the filling of voids (a learned potential's choice of filling) gives GeO8V4 [F-43m] (element: Li) a number of Li atoms inserted per formula unit of 1.